DFT results

Task: estimate the ωB97X-D3(BJ) result for the product complex of the gas-phase ligand exchange GaF3 + Ga(CH3)3 → Ga(CH3)F2 + Ga(CH3)2F (singlet).
Answer: r(Ga–F) of the scissile bond 1.91 Å, gallium-fluorine bond order from Mayer analysis for the bond that the reaction breaks 0.54, r(Ga–C) of the scissile bond 4.48 Å, gallium-carbon bond order from Mayer analysis for the bond that the reaction breaks 0.00, Ga–C separation for the bond created by the reaction 1.93 Å and Mayer bond order (MBO) of the Ga–C bond created during the reaction 1.12

Q: What does ωB97X-D3(BJ) give for the product complex of the vapor-phase ligand redistribution GaH2F + AlH3 → GaH3 + AlH2F (singlet)?
A: The r(Ga–F) of the scissile bond is 3.60 Å, the gallium-fluorine bond order from Mayer analysis for the bond that the reaction breaks is 0.00, the r(Al–H) of the scissile bond is 3.47 Å, the aluminum-hydrogen bond order from Mayer analysis for the bond that the reaction breaks is 0.00, the Ga–H separation for the bond created by the reaction is 1.55 Å and the Mayer bond order (MBO) of the Ga–H bond created during the reaction is 0.96.

Q: What does ωB97X-D3(BJ) give for the reactant complex of the gas-phase protolysis GaF3 + CH3CH(CH3)OH → Ga(CH3CH(CH3)O)F2 + HF (singlet)?
A: The r(Ga–F) of the scissile bond is 1.76 Å, the gallium-fluorine bond order from Mayer analysis for the bond that the reaction breaks is 0.97, the r(H–O) of the scissile bond is 0.97 Å, the hydrogen-oxygen bond order from Mayer analysis for the bond that the reaction breaks is 0.94, the Ga–O separation for the bond created by the reaction is 2.00 Å and the Mayer bond order (MBO) of the Ga–O bond created during the reaction is 0.48.

Q: What does ωB97X-D3(BJ) give for the gas-phase silylation GaF3 + SiHCl3 → Ga(SiCl3)F2 + HF?
A: The length of the reacting Ga–F bond in the first reactant is 1.73 Å, the BO_Mayer(Ga–F) of the reacting bond in reactant 1 is 1.06, the q_Hirshfeld(Ga) in the first reactant is 0.83 e, the H–Si interatomic distance for the bond undergoing reaction in the second reactant is 1.47 Å and the BO_Mayer(H–Si) of the reacting bond in reactant 2 is 0.94.